First-principles data

compound & space group & system & method & remark & result \\
\hline
amorphous indium gallium zinc oxide with an atomic ratio of In:Ga:Zn = 5:1:6 & - & O atom (bonded to 1 In, 1 Ga and 2 Zn; 3.16 Å from the defect) at an O vacancy holding one H (charge -1; as H on metal; the missing O was bonded to 1 In, 1 Ga and 2 Zn; nearest metals Ga at 1.5 Å, Zn at 1.9 Å, In at 2.0 Å, Zn at 2.7 Å and Zn at 2.8 Å) & DFT (r2SCAN) & such values missed their lab check; a learned potential made the glass; it may ionize in a larger cell; metals trap two of the electrons, and in HSE06 such forms are almost never as stable as charge +1 & oxygen-17 quadrupolar coupling C_Q -3.22 MHz; electric field gradient asymmetry parameter 0.71 \\
AsGa & F-43m, #216 & As_Ga at the As-core Lomer edge dislocation, Burgers vector 1/2⟨110⟩, line along ⟨110⟩, glide plane (001), core structure: 5/7 ring, one defect per 16.0 Å of line & DFT (r2SCAN) & the crystal between the cell's cores is strongly sheared & As nearest-neighbour distance at the dislocation core (q = 0) 2.55 angstrom; Löwdin charge on As at the dislocation core in charge state 0 0.18 e; distance r from the core center, most stable site, charge state 0 3.2 angstrom; excess Voronoi cell volume in the defect-free core at its preferred segregation site (charge state 0) 18.9 % \\
GaInO4Zn & P2/m, #10 & substitutional Al on the Ga site paired with substitutional Li on the Zn site, ordered cation arrangement, net magnetization 2 μB (q = +1), 1 μB (q = 0) & HSE06 + one-dimensional multiphonon theory & the pair isn't bound at some charges; the carrier changes its orbital on the way; such values missed their lab check badly, and real capture can be far faster & direct MPE hole capture cross section at 300 K (initial charge 0) 5.4e-16 cm²; direct MPE hole capture cross section at 150 K (initial charge 0) 1.3e-16 cm²; direct MPE hole capture cross section at 450 K (initial charge 0) 1.1e-15 cm²; Cp (300 K, direct multiphonon capture, defect charge q = 0 before capture) 4.4e-09 cm³/s; local Arrhenius activation energy of the cross-section for capturing a hole at charge 0, near 300 K 0.05 eV \\
polar orthorhombic HfO2 & Pca21, #29 & substitutional F on the O site paired with substitutional Si on the Hf site, S = 1/2 center of charge 0 and roughly C1 symmetry, on the O site coordinated by 3 Hf at 2.10 Å on average & DD-PBE0 on HSE06 geometries & this charge is never the stable one; the electron may be partly the host's own & summed spin population Σρ(F) 0.04 electrons; summed spin population Σρ(Hf) 0.04 electrons; summed spin population Σρ(O) 0.32 electrons; summed spin population Σρ(Si) 0.59 electrons \\
monoclinic O2Zr & - & interstitial C, total magnetic moment 0 μB for q = 0 and 1 μB for q = -1, metastable configuration at q = 0 & hybrid DFT (HSE06) & one charge is never the lowest (negative U); the host also self-traps holes; from an extrapolated curve; such barriers missed their lab check, and real ones can be far lower & classical thermal barrier for hole capture from the 1D configuration-coordinate model, starting charge state -1 1.29 eV \\
cluster of 3 Re atoms on the clean rutile TiO2(110) surface & - & lowest in energy among the heaped or upright isomers & r2SCAN+rVV10 & depends on the slab's thickness & minimum Re–Re distance within the cluster 2.28 angstrom; shortest interatomic distance to O in the surface 2.09 angstrom; sum of the Bader charges of the cluster atoms 1.23 e; total Hirshfeld spin moment of the cluster 0.8 Bohr magnetons; energy to detach the cluster from the support with its shape held frozen (positive if bound) 7.69 eV \\
CuAl & C2/m & interstitial Cl, having pushed one Cu off its site, cell with β = 125° & DFT (r2SCAN) & - & ΔV_rel, 240-site supercell 23.0 Å3; distance from the point-defect atom to the closest aluminum atom 2.24 angstrom; Q_Bader(Cl), defect atom -1.13 e \\
ScSi(010) surface reaction cyclo[C(CH3)(SiI)CHCHCHCH](ad) → cyclo[C(CH3)(Si)CHCHCHCH](ad) + I(ad) (Sc/Si-terminated, axis convention c < a < b) & - & - & optB88-vdW//rev-vdW-DF2 & not checked against measurements & reaction energy with each species adsorbed separately -2.54 eV \\
ordered PbZr0.5Ti0.5O3 & R3m, #160 & substitutional Pd on the Pb site, Wyckoff 3a site with 9 O neighbours, mean distance 2.77 Å, under the most favourable growth conditions, Δμ_Pd = 0 eV and Δμ_Pb = -1.25 eV relative to the elemental phases & r2SCAN with HSE06 band edges & a lower state may be missing; not checked against measurements & defect formation energy ΔHD,q (q = 0, EF = EV) 1.13 eV; defect formation energy ΔHD,q (q = -1, EF = EV) 3.53 eV; defect formation energy ΔHD,q (q = -2, EF = EV) 6.09 eV; formation energy for EF in the middle of the band gap 1.13 eV \\
gas-phase ion-pair formation e⁻ + CrO2(OiPr)2 → CrO2(OiPr)⁻ + OiPr⁺ (rearranged) + e⁻ & - & - & ωB97M-V//ωB97X-D3(BJ) & not checked against measurements; the double hybrid and the other functionals disagree & thermochemical threshold Eth(0 K) 5.76 eV \\
CN4Si2 & Aea2, #41 & substitutional Ag on the Si site & DFT (r2SCAN) & the spin is unsure & number of unpaired electrons in the +2 charge state 1; number of unpaired electrons in the +1 charge state 0.0; number of unpaired electrons in the -2 charge state 1; number of unpaired electrons in the -3 charge state 0.0; Ag local moment for q = +2 (PAW sphere) 0.06 Bohr magnetons; Ag local moment for q = -2 (PAW sphere) 0.36 Bohr magnetons \\
3C-Ag & - & vacancy-mediated vanadium diffusion on the Ag sublattice, path: the lowest for long-range travel & DFT (r2SCAN) & a rival form or path lies close; the same calculation in PBEsol missed its lab check & pressure derivative of the migration barrier, dE_m/dP 2.8 Å3; strain derivative of the migration barrier for biaxial strain in the (111) plane (tensile positive), minimum over orientations -33 meV/%; highest slope of migration energy vs. tensile biaxial strain in the (111) plane among hop orientations -7 meV/%; (∂Em/∂ε)_min over orientations, uniaxial stress along [100], tension positive -53 meV/%; maximum strain derivative of the migration barrier over orientations, uniaxial stress along [100] (tensile strain positive) 22 meV/% \\
N2OSi2 & - & PKA on the O sublattice, sinoite structure, axes c < b < a, PKA bonded to 2 Si, 200-atom supercell, 0 K, recoil about 3° off [100] and 18° from the nearest bond direction, impact parameter 0.5 Å to the Si atom 1.6 Å ahead & r2SCAN molecular dynamics & - & maximum displacement of the primary knock-on atom after a recoil of 11.9 eV 1.22 angstrom; maximum displacement of the primary knock-on atom after a recoil of 14.3 eV 1.43 angstrom; maximum displacement of the primary knock-on atom after a recoil of 17.2 eV 1.64 angstrom; maximum displacement of the primary knock-on atom after a recoil of 20.6 eV 1.83 angstrom; maximum displacement of the primary knock-on atom after a recoil of 24.8 eV 1.94 angstrom; maximum displacement of the primary knock-on atom after a recoil of 29.7 eV 2.52 angstrom \\
2H⁺/2e⁻ reduction of [As(C6H4O2)(OH)4]⁻ to [AsO(C6H4O2)]⁻ and 3 H2O in water & - & ligand, in any protonation state: catecholate & PBE0-D3(BJ)/SMD//B3LYP-D4 with 12 explicit outer waters & the method's mean absolute error on like measurements is 0.19 V & standard electrode potential vs SHE 0.49 V \\
TaC & Fm-3m & free-standing 1.16 nm thick (111) film, 9 atomic layers, both faces Ta-terminated, 300 K, current along [10-1] & PBEsol on rescaled r2SCAN geometries & not checked against measurements & G_ball/W (ΔEF = -0.2 eV) 8.19 G₀/nm; G_ball/W (ΔEF = -0.1 eV) 6.69 G₀/nm; G_ball/W (ΔEF = +0.1 eV) 8.17 G₀/nm; G_ball/W (ΔEF = +0.2 eV) 9.56 G₀/nm \\
conversion of aqueous [Ce(C3H3O4)(OH)(H2O)6]²⁺ to [Ce(C3H2O4)(OH)(H2O)4]⁺ and H⁺ accompanied by loss of 2 H2O molecules & - & ligand, in any protonation state: malonate & ωB97M-V/SMD//B3LYP-D4 with no outer waters and a literature proton hydration energy & this method missed its lab check; the method's mean absolute error on like measurements is 4.1 log units & acid ionization constant (pK_a) at 25 °C -3.4; standard reaction Gibbs energy at 25 °C -19.5 kJ/mol \\